Computed values

[r2SCAN+D3(BJ)-ATM] CsNa2LaCl6 (cesium sodium lanthanum chloride) (#146): energy of formation = -2.43 eV per atom
[GAM] MgZn2Te3 (magnesium zinc telluride) (#44): energy of formation = -0.36 eV per atom
[DFT-PBEsol] BeCu2SiSe4 (#121): energy of formation = -0.38 eV per atom
[DFT-r2SCAN] KNa5H4F2 (Cm): energy of formation = -1.14 eV per atom
[PET-OMat-S (machine-learned potential)] TaAgAl (P4/nmm): energy of formation = -0.08 eV per atom
[rVV10] ScPd2Au intermetallic (#123): energy of formation = -0.82 eV per atom
[SCAN+rVV10] W3Sn (Pm-3n): energy of formation = 0.38 eV per atom
[DFT (LDA)] TiTaMo2 intermetallic (#216): energy of formation = -0.10 eV per atom
[DFT-HSE06] BaMgGaSn2 intermetallic (#119) (remark: doubtful: it includes the strain energy of another functional's geometry): energy of formation = -0.43 eV per atom
[SevenNet-0 (machine-learned potential)] LaAu2ZnSi2 (lanthanum gold zinc silicide) (#164): energy of formation = -0.51 eV per atom
[DFT-PBEsol] Nb2IrPt5 intermetallic (#139): energy of formation = -0.56 eV per atom
[MACE-MPA-0 (machine-learned potential)] InGaB3As5 (#8): energy of formation = 0.10 eV per atom